Task: estimate the r2SCAN+rVV10 result for the reaction O-H* + AlMe3 → O-AlMe2* + CH4 (first ligand exchange) on Si(111), with one OH on each top Si atom (cell area 1.15 nm²).
Answer: TS bond length of the new H-C bond 1.54 Å, TS bond length of the new Al-O bond 1.88 Å, TS bond length of the scissile O-H bond 1.15 Å, TS bond length of the scissile Al-C bond 2.08 Å and lower bound on the magnitude of the TS imaginary frequency 1019 cm-1